{"compound": "(11-20) MgCd3S2Se2 surface", "space_group": "R3m", "system": "4.2 Å thin film", "method": "AM05", "theoretical E_g (direct) [eV]": 2.614}
{"compound": "CdIn2GeAs4", "space_group": "I-42m", "system": "(100) surface, 6.0 Å film", "method": "HSE06", "theoretical E_g (direct) [eV]": 1.087}
{"compound": "TiSn3S3Se5", "space_group": "Pm", "system": "2D sheet, 2-layer", "method": "HSE06+D3", "theoretical E_g (direct) [eV]": 0.947}
{"compound": "(010) SnSi6C surface", "space_group": "Cm", "system": "3.6 Å thin film", "method": "HSE06", "theoretical E_g (direct) [eV]": 1.150}
{"compound": "CsHg2InSe4", "space_group": "I222", "method": "HSE06", "theoretical E_g (direct) [eV]": 2.465}
{"compound": "Si3Ge2Sn", "space_group": "I-4m2", "system": "(100) surface, 6.0 Å film, hydrogen-capped", "method": "HSE06", "theoretical E_g (direct) [eV]": 1.554, "surface energy referenced to the bulk and molecular H2 [J/m²]": 0.187}
{"compound": "(100) InAl4P2As3 surface", "space_group": "Imm2", "system": "8.0 Å thin film", "method": "HSE06", "theoretical E_g (direct) [eV]": 1.992}
{"compound": "(100) NaAg2Cl3 surface", "space_group": "I4/mmm", "system": "7.8 Å thin film", "method": "r²SCAN", "theoretical E_g (direct) [eV]": 2.231}
{"compound": "(100) Al2O3 surface", "space_group": "Cmc21", "system": "19.4 Å thin film", "method": "optB88-vdW", "theoretical E_g (direct) [eV]": 1.971, "experiment": "bulk Al2O3 (sapphire, R-3c): band gap 9.0 eV"}
{"compound": "(010) Sr2CaIn2As4 surface", "space_group": "C2/m", "system": "8.5 Å thin film", "method": "r²SCAN", "theoretical E_g (direct) [eV]": 0.197}
{"compound": "SrTa2O6", "space_group": "P-31m", "method": "HSEsol+SOC", "theoretical E_g (direct) [eV]": 6.013, "experiment": "SrTa2O6 (orthorhombic, Pnma): band gap 4.4 eV"}
{"compound": "Cd5SSe3Te", "space_group": "R3m", "system": "(11-20) surface, 6.5 Å film", "method": "r²SCAN", "theoretical E_g (direct) [eV]": 1.879}
{"compound": "Mg2Zn3SSe4", "space_group": "Cm", "method": "HSEsol", "theoretical E_g (direct) [eV]": 2.737, "m_h* (harmonic average over directions) [m_0]": 0.438}
{"compound": "(11-20) HgGa4Sb4Te surface", "space_group": "R3m", "system": "8.7 Å thin film", "method": "HSEsol", "theoretical E_g (direct) [eV]": 1.462}
{"compound": "SrZrSe3", "space_group": "Pnma", "method": "HISS", "theoretical E_g (direct) [eV]": 1.131}
{"compound": "(100) Cu2SiTe3 surface", "space_group": "Imm2", "system": "4.2 Å thin film", "method": "r²SCAN", "theoretical E_g (direct) [eV]": 0.880}
{"compound": "FeP4", "system": "thin (110)-oriented layer, about 9 Å thick, with arsenic in place of the outermost phosphorus", "method": "PBEsol", "theoretical E_g (direct) [eV]": 0.641}
{"compound": "(010) Al3BNP3 surface", "space_group": "Cm", "system": "8.7 Å thin film", "method": "HSE06", "theoretical E_g (direct) [eV]": 1.521}
{"compound": "Be2HgZnSe4", "space_group": "Cm", "method": "HISS+SOC", "theoretical E_g (direct) [eV]": 2.346}
{"compound": "NbSeSI2", "space_group": "P-1", "system": "2D sheet, 2-layer", "method": "HSE06+D3", "theoretical E_g (direct) [eV]": 2.373}
{"compound": "Cs2In2As2S", "system": "thin (110)-oriented layer, ≈12-Å-thick layer, indices in the ordered crystal's lattice basis", "method": "HSE12", "theoretical E_g (direct) [eV]": 2.076}
{"compound": "(100) Tl5Br4I surface", "space_group": "C2/m", "system": "20.3 Å thin film", "method": "r²SCAN", "theoretical E_g (direct) [eV]": 2.581}
{"compound": "(010) LiPoO2Br surface", "space_group": "P21/m", "system": "6.1 Å thin film", "method": "r²SCAN", "theoretical E_g (direct) [eV]": 3.205}
{"compound": "(110) K2NaRhF6 surface", "space_group": "Fm-3m", "system": "8.9 Å thin film", "method": "HISS", "theoretical E_g (direct) [eV]": 5.393}
{"compound": "(110) half-Heusler LiZnAs surface", "system": "16.6 Å thin film", "method": "HISS+SOC", "theoretical E_g (direct) [eV]": 1.849, "experiment": "bulk LiZnAs (F-43m): band gap 1.5 eV (direct)"}
{"compound": "(100) Rb4KI5 surface", "space_group": "I4/mmm", "system": "10.2 Å thin film", "method": "r²SCAN", "theoretical E_g (direct) [eV]": 4.101}
{"compound": "(010) Cs4PtO4 surface", "space_group": "C2/m", "system": "9.9 Å thin film", "method": "HSE06", "theoretical E_g (direct) [eV]": 0.308}
{"compound": "Cd2HgSeTe2", "space_group": "Cm", "method": "N12-SX", "theoretical E_g (direct) [eV]": 0.782}
{"compound": "(010) SrPb4Se5 surface", "space_group": "Immm", "system": "6.1 Å thin film", "method": "HSEsol", "theoretical E_g (direct) [eV]": 1.758}
{"compound": "(100) Na2ZnSiSe4 surface", "space_group": "I-4", "system": "13.3 Å thin film", "method": "HSE06", "theoretical E_g (direct) [eV]": 3.282}
{"compound": "(100) Hg2SeTe surface", "space_group": "P-4m2", "system": "20.2 Å thin film", "method": "HSE06", "theoretical E_g (direct) [eV]": 0.463}
{"compound": "(100) K3InBr4 surface", "space_group": "I4/mmm", "system": "13.1 Å thin film", "method": "HSE06", "theoretical E_g (direct) [eV]": 3.628}